GGA-PBEsol run on ordered Ge0.5Si0.5O2 [Cmmm], +1.5% biaxial strain in the (001) plane finished: longest distance from Ge to its first shell of neighbours = 1.963 Å, strain normal to the (001) plane = -0.812 %
GGA-PBEsol run on CoNiGeSi [Pmm2], -1.5% uniaxial strain along [100] finished: longest distance from Ge to its first shell of neighbours = 2.886 Å, mean transverse strain = 0.574 %
GGA-PBEsol run on SnGeBi2Te5 [Cm], +2.4% uniaxial strain along [100] finished: longest distance from Ge to its first shell of neighbours = 3.187 Å, mean transverse strain = -0.530 %
GGA-PBEsol run on IrNiGe2 [Pmn21], -1% biaxial strain in the (001) plane finished: longest distance from Ge to its first shell of neighbours = 2.602 Å, strain normal to the (001) plane = 1.197 %
rev-vdW-DF2 run on Sn3GeO4 [Cm], at 1.5 GPa finished: longest distance from Ge to its first shell of neighbours = 1.955 Å, change in volume = -5.274 %
GGA-PBEsol run on Ge6STe5 [P1], +0.5% biaxial strain in the (001) plane finished: longest distance from Ge to its first shell of neighbours = 3.205 Å
GGA-PBEsol run on GST [Cm], -2.4% uniaxial strain along [010] finished: longest distance from Ge to its first shell of neighbours = 3.184 Å, mean transverse strain = 0.169 %
GGA-PBE run on SnGe3Si2N8 [Pm], -0.5% biaxial strain in the (010) plane finished: longest distance from Ge to its first shell of neighbours = 1.884 Å, strain normal to the (010) plane = 0.208 %
GGA-PBE run on PtCoGeSi [Pmc21], -1.5% uniaxial strain along [100] finished: longest distance from Ge to its first shell of neighbours = 2.845 Å, mean transverse strain = 0.564 %
GGA-PBEsol run on Co3Al2GeO8 [Imm2] finished: longest distance from Ge to its first shell of neighbours = 1.851 Å
r2SCAN meta-GGA run on Ca2Ge [Pnma], -1% biaxial strain in the (001) plane finished: longest distance from Ge to its first shell of neighbours = 3.554 Å, strain normal to the (001) plane = 0.698 %
GGA-PBE run on ordered Ge0.2Si0.8 [Cm], -0.5% biaxial strain in the (100) plane finished: longest distance from Ge to its first shell of neighbours = 2.429 Å, strain normal to the (100) plane = 0.252 %
r2SCAN+D3(BJ) run on β-germanium tetrabromide, +4.5% biaxial strain in the (001) plane finished: longest distance from Ge to its first shell of neighbours = 2.285 Å, strain normal to the (001) plane = -2.314 %
GGA-PBE run on CoPt3GeSi3 [Pm], +1.5% uniaxial strain along [100] finished: longest distance from Ge to its first shell of neighbours = 2.667 Å, mean transverse strain = -0.527 %
GGA-PBEsol run on SnSi3CGe3 [Amm2], -2% uniaxial strain along [010] finished: longest distance from Ge to its first shell of neighbours = 2.651 Å
GGA-PBE run on Si2GeO6 [C222] finished: longest distance from Ge to its first shell of neighbours = 1.744 Å
r2SCAN+rVV10 run on ordered GeS0.25Se0.75 [Pm], -1% uniaxial strain along [100] finished: longest distance from Ge to its first shell of neighbours = 2.566 Å, mean transverse strain = 0.249 %
GGA-PBEsol run on Sc2GeSiO7 [Cm], -1.5% biaxial strain in the (001) plane finished: longest distance from Ge to its first shell of neighbours = 1.759 Å, strain normal to the (001) plane = 1.551 %
DFT-LDA run on Ge2SiN4 [P21/m], +2.4% biaxial strain in the (001) plane finished: longest distance from Ge to its first shell of neighbours = 1.860 Å, strain normal to the (001) plane = -1.885 %
GGA-PBE run on cadmium germanium arsenide [Amm2] finished: longest distance from Ge to its first shell of neighbours = 2.707 Å
GGA-PBEsol run on CoGe2 [Cmce], at 4 GPa finished: longest distance from Ge to its first shell of neighbours = 2.957 Å, change in volume = -2.504 %
GGA-PBEsol run on Pt2GeSi [Pmn21] finished: longest distance from Ge to its first shell of neighbours = 2.951 Å
GGA-PBE run on TiGeSi2N4O2 [P1], -1% uniaxial strain along [010] finished: longest distance from Ge to its first shell of neighbours = 1.855 Å, mean transverse strain = 0.282 %
GGA-PBEsol run on HfMn3Fe3Ge6 [P2], +2% uniaxial strain along [100] finished: longest distance from Ge to its first shell of neighbours = 2.712 Å, mean transverse strain = -0.435 %
GGA-PBE run on TiGeO4 [Pmmm], -2% uniaxial strain along [100] finished: longest distance from Ge to its first shell of neighbours = 2.011 Å, mean transverse strain = 0.702 %
GGA-PBE run on CrGeTe2 [Pnnm], -0.8% biaxial strain in the (001) plane finished: longest distance from Ge to its first shell of neighbours = 2.978 Å, strain normal to the (001) plane = 0.801 %
GGA-PBEsol run on GeSi3O8 [C2/m], +1% uniaxial strain along [001] finished: longest distance from Ge to its first shell of neighbours = 1.910 Å, mean transverse strain = -0.297 %
GGA-PBE run on NaGe2N3 [Cmc21], -2.25% uniaxial strain along [010] finished: longest distance from Ge to its first shell of neighbours = 1.894 Å, mean transverse strain = 0.562 %
GGA-PBEsol run on Sn5Ge [F222] finished: longest distance from Ge to its first shell of neighbours = 3.114 Å
GGA-PBE run on PtNiGe2 [Pmc21], +1.2% biaxial strain in the (001) plane finished: longest distance from Ge to its first shell of neighbours = 2.980 Å, strain normal to the (001) plane = -1.144 %
GGA-PBE run on ordered Co2Si0.75Ge0.25 [Pm], +1.5% biaxial strain in the (001) plane finished: longest distance from Ge to its first shell of neighbours = 2.659 Å, strain normal to the (001) plane = -1.220 %
GGA-PBEsol run on MgGeO2 [Amm2], at 5 GPa finished: longest distance from Ge to its first shell of neighbours = 2.149 Å, change in volume = -5.163 %